First-principles data

Calculations on NSc2Zr in No. 194 with r2SCAN yield a shear modulus μ of 55 GPa and an elastic modulus of 141 GPa.
Calculations on CaHgO2 in No. 166 with r2SCAN+rVV10 yield an average volume per atom of 17 Å3/atom.
With r2SCAN+rVV10, we obtain for Cs2Ge2SiO7 in P1 an average volume per atom of 18 Å3/atom.
Calculations on Al7Sc2Ta4 in No. 166 with r2SCAN yield a total magnetic moment per atom of 0.0 μB/atom.
Calculations on the (310) surface plane of C5TaTi4 in No. 87 with r2SCAN yield an electron work function of 4.1 eV.
Calculations on N3NiTh2 in No. 71 with r2SCAN yield a shear modulus μ of 96 GPa and an elastic modulus of 248 GPa.
Calculations on B4Hf3Tl2 in No. 187 with r2SCAN yield a bulk modulus B_0 of 144 GPa.
With r2SCAN, we obtain for O4PdTe in No. 65 a density of 6.86 g/cm^3, an energy relative to competing phases of 118 meV/atom, a cohesive energy per atom of 3.65 eV atom⁻¹ and an electronic density of states at the Fermi level N(E_F) of 0.11 per eV per atom.
Calculations on 2H-BaNiO3 in P63/mmc with r2SCAN+U, with faces that a learned potential relaxed and DFT didn't yield an energy of formation of a 5 nm nanocrystal based on surface slabs optimised with an ML potential instead of DFT of -1.758 eV atom⁻¹.
Calculations on the (110) surface of PrNi4Ru in Cmmm with r2SCAN yield a surface formation energy of 1.9 J/m2.
Calculations on AlB4Ta in No. 63 (no spin) with r2SCAN yield an E_f of -0.4 eV atom⁻¹.
Calculations on Pb2MgTeO6 in R-3 with r2SCAN+rVV10 yield a total magnetic moment per atom of 0.0 μB/atom.